Simulation summary

B2H6 adsorbed on bare MgO(100), coverage 0.71 per nm², reacted: 1 of its B on 2 Mg and 1 O, rearranged, and in the adsorbate 1 B-H bond opened / RPBE-D3//r2SCAN+rVV10 (remark: not checked against measurements; other products may be lower) / reactive chemisorption energy, gas-phase reference (negative = exothermic) -1.20 eV
Al2Ge2Y (P-3m1, no. 164), r2SCAN structure / LAK / vF (Fermi-surface average) 8.30 ×10⁵ m/s
amorphous Si28B24N54C8H10 cell representing SiBCN with 8 at.% H, reaction Si-C + H2O → Si-OH + H-C of one molecule with one Si-C bond, at one 1.82 Å bond picked for a low transition state, with the attacked Si bonded to 3 N and 1 C, and the leaving C to 1 B and 2 Si at angles of 106° and 133° to the bond / rev-vdW-DF2 on r2SCAN+rVV10 geometries (remark: barely checked against measurements; the glass is a bond-switching model; other bonds change too; this glass's gap and easiest reactions may be those of defects; probably about 0.2 eV too low, to judge by coupled cluster on molecules; the attacked bond doesn't fully break; counted from a lower form of the glass) / TS energy (relative to the isolated molecule and bare glass) 0.04 eV
yuanjiangite (AuSn) / r2SCAN (remark: not checked against measurements) / PDOS_Au-s(EF)/ΣPDOS(EF) 5 % / Au p contribution to the projected density of states at the Fermi level 5 % / percentage Au d character of the projected density of states at the Fermi level 14 % / PDOS_Sn-s(EF)/ΣPDOS(EF) 13 % / Sn p contribution to the projected density of states at the Fermi level 62 %
C interstitial at the asymmetric Σ23 (5 -14 3)/(-5 -13 6) grain boundary in bcc Mo (40.5° misorientation), site ranked 3 of 82 from the most stable by a learned potential, 0.66 solute atoms per nm² / r2SCAN / nearest-neighbor C-Mo distance (shortest) 2.06 Å / carbon solute charge by Bader partitioning -1.53 e / volume of the Voronoi polyhedron around the C solute 9.7 Å3
perovskite BaTiO3 with 3 Zr for Ti in 8 formula units, one quasi-random cell, stress-free, space group Cm, pseudocubic axes a ≤ b ≤ c / PBEsol on r2SCAN+rVV10 geometries (remark: this method missed its lab check) / electronic contribution to the permittivity along a 5.49 / b-axis optical permittivity 5.35 / optical permittivity ε∞ along c 5.35
gas-phase reaction Ni(PF3)4 → Ni(PF3)3 + PF3 / r2SCAN-D4//PBE0-D3(BJ) (remark: this method missed its lab check) / ΔH_diss(298 K) of the bond 174.3 kJ/mol
gaseous Ni(CO)3(NCMe), name: (acetonitrile)tricarbonylnickel / binary-encounter-Bethe (BEB) theory on Hartree-Fock orbitals with an ωB97M-V threshold (remark: not checked against measurements; its ionization threshold is unsure; Hartree-Fock's electronic state may differ from DFT's) / 50 eV total electron ionisation (EI) cross-section 14.5 Å² / 70 eV total electron ionisation (EI) cross-section 16.5 Å² / 100 eV total electron ionisation (EI) cross-section 17.2 Å² / 200 eV total electron ionisation (EI) cross-section 15.3 Å² / 500 eV total electron ionisation (EI) cross-section 9.95 Å² / 1000 eV total electron ionisation (EI) cross-section 6.33 Å²
aqueous Si–N cleavage of the Si(NH2)3-NHSiH3 cluster model of SiN_x with water as the reactant and H2SO4 as the promoter, 3 further explicit waters, etchant at 1 mol/L, its parts already together, an alternative to the lowest path found, associative path / r2SCAN-D4/SMD//B3LYP-D4 (remark: this method missed its lab check; rough, as a constrained structure stands in for a saddle; ωB97M-V's Si-N barriers are far below those from measured etch rates) / largest free energy barrier at 25 °C measured from the reactants or any preceding minimum 48.0 kJ/mol
C (carbon) (Fd-3m, no. 227), in uniaxial strain normal to (111), lateral lattice held / r2SCAN (remark: not checked against measurements) / ideal strength under uniaxial strain (first maximum of the true stress) 86.5 GPa / engineering strain corresponding to the ideal tensile strength 12.8 % / ideal strength normalized by the longitudinal modulus 0.070
neutral Cu atom interacting with a neutral Ba atom in vacuum, lowest electronic state found, head-on collision, by centre-of-mass energy / scalar-relativistic LDA (remark: not checked against measurements) / distance of closest approach r0 at E = 1 eV 1.912 Å / distance of closest approach r0 at E = 3 eV 1.794 Å / distance of closest approach r0 at E = 10 eV 1.587 Å / distance of closest approach r0 at E = 30 eV 1.358 Å / distance of closest approach r0 at E = 100 eV 1.093 Å / distance of closest approach r0 at E = 300 eV 0.871 Å
Si0.5Ge0.5(100)-(2×1), with one F on each dimer atom, etch step (*Si)2(*SiF)GeF + HF(g) → (*Si)(*SiF)GeF2 + *SiH (HF breaking the Ge-Si back bond), at a site where one Ge atom starts bonded to F at 1.74, Si at 2.40, Si at 2.41, Si at 2.46 Å, 1.22 nm² cell / r2SCAN+rVV10 (remark: not checked against measurements; one random arrangement of the alloy) / ΔE_ads before reaction (negative if bound) -0.58 eV / reaction energy from the separated reactants to the product -0.04 eV
a-InGaZnO4 (cooling rate 270 K/ps), O atom (bonded to 2 Ga and 1 Zn; 2.80 Å from the defect) at interstitial H (charge -1; as a hydroxyl; nearest metals Zn at 2.4 Å, Ga at 2.4 Å, Ga at 2.8 Å, Ga at 3.4 Å and Ga at 3.6 Å) / LAK on r2SCAN geometries (remark: such values missed their lab check; a learned potential made the glass; metals trap two of the electrons, and in HSE06 such forms are almost never as stable as charge +1; includes a lasting rearrangement of the glass) / ¹⁷O quadrupole coupling constant (C_Q) 4.56 MHz
dissociation of MoI4 into MoI3 and I in the gas phase / r2SCAN-D4//ωB97X-D3(BJ) (remark: not checked against measurements) / ΔE_diss(0 K) 2.48 eV
the reaction Rh(EtCp)* → Rh(cyclo[C(CHCH3)CHCHCHCH])* + H* on Rh(111) precovered with 4.0 N per nm², 1.01 nm² cell / harmonic transition-state theory on RPBE//rev-vdW-DF2 / log10(k1/s⁻¹), forward step, T = 200 °C -1.1 / log10(k1/s⁻¹), forward step, T = 300 °C 1.3 / log10(k1/s⁻¹), forward step, T = 400 °C 2.9 / log10 of the reverse reaction rate per site in s⁻¹ at unit coverages and 300 °C 8.2
self-trapped holes (a peroxide at charge +2) in amorphous In-Ga-Zn oxide (In:Ga:Zn = 4:2:3), on atoms within a few Å of an O site at the top of the valence band, originally bonded to Ga at 1.83 Å, Zn at 1.89 Å, Zn at 1.92 Å, Fermi level at the conduction band minimum, against the perfect film / HSE06 (remark: a learned potential made the glass; not checked against measurements, and a related check on crystals missed; one site in one model) / ΔEf (charge +2) 2.77 eV
ZrB2 (zirconium boride) (P6/mmm, no. 191), AlB2-type structure, in shear on (0001) along [2-1-10], other stresses relaxed / r2SCAN / linear-elastic shear modulus 257 GPa
amorphous Ga-Zn-O with Ga:Zn = 2:1, Ga atom (bonded to 4 O; 3.02 Å from the defect) at interstitial H (charge -1; as a hydroxyl; nearest metals Ga at 2.4 Å, Zn at 2.4 Å, Ga at 2.7 Å, Ga at 2.9 Å and Ga at 2.9 Å) / r2SCAN (remark: not checked against measurements; a learned potential made the glass; metals trap two of the electrons, and in HSE06 such forms are almost never as stable as charge +1; includes a lasting rearrangement of the glass; without the cell's charged background, about 0.2 eV higher per unit of positive charge; with the core hole its sign may differ) / initial-state gallium 1s core-electron binding energy minus its mean value in the film without defects -0.10 eV / Ga 1s binding energy shift in the initial-state approximation, relative to the same atom without the defect -0.15 eV
Si-for-Al substitution at the (11-20) 180° domain wall of wurtzite-structure AlN, the armchair inversion boundary, charge +1, one defect per 107 Å² of wall, wall moving held flat / r2SCAN+rVV10 (remark: not checked against measurements) / ΔE‡ for motion of the undefected domain wall, same area of wall 2.042 eV
NiAs-type PtBi (P63/mmc), r2SCAN structure / r2SCAN + Boltzmann transport with a constant mean free path (remark: this method missed its lab check) / single-band carrier concentration at 295 K from the absolute value of the mean RH 4.83 ×10²² cm⁻³ / μ_Hall/ℓ (T = 295 K, MFP ℓ in nm) 1.30 cm² V⁻¹ s⁻¹
polar Pca2₁ HfO2 containing Pb on 3.12% of cation sites together with compensating O-site vacancies on 1.56% of O sites, stress-free, one quasi-random Hf31PbO63 cell, uniform polarization reversal with the polar and spacer layers swapping roles / HSE06 on r2SCAN+rVV10 geometries (remark: not checked against measurements; may be too low, as this method's own top may lie elsewhere; another path to the same state is lower) / switching barrier Eb 54.7 meV per formula unit
wurtzite AlN (P63mc), O on N's site, charge 0, spin 1/2, about Cs symmetry, nucleus: N with 4 Al at 1.87 to 1.89 Å, 1.89 Å from the atom with the most spin, mean of 4 alike / PBEsol on HSE06 geometries (remark: this charge is never the stable one) / ¹⁴N isotropic hyperfine coupling constant 31.4 MHz / ¹⁴N dipolar HFCC A_dip (A∥ = A_iso + 2A_dip) 1.42 MHz / ¹⁴N nuclear quadrupole coupling constant -0.24 MHz / Voronoi spin population of the atom 0.045 electrons
otherwise H-terminated Si(001)-2×1, band of the bend of H bonded to two Si (the lower in wavenumber of 2 such; one mode per cell) at the reacting site after the step Cl* + H* → HCl(g) (with both atoms from the first of two neighbouring top atoms that aren't dimerised (SiH-Cl and SiH-H); each site atom also has an outer H), 2.4 nm² cell / PBEsol (remark: the product may have lower forms) / harmonic frequency 534 cm^-1
gaseous RuBr4, name: ruthenium tetrabromide / ωB97M-V//ωB97X-D3(BJ) (remark: a ground state's spin is unsure) / Ru 4d contribution to the orbital occupied by the extra electron at the optimized anion geometry 79 % / Br 4p contribution to the orbital occupied by the extra electron at the optimized anion geometry 13 % / Ru 5s contribution to the orbital occupied by the extra electron at the optimized anion geometry 7 % / rms radius of the added electron's orbital at the anion equilibrium geometry 1.4 Å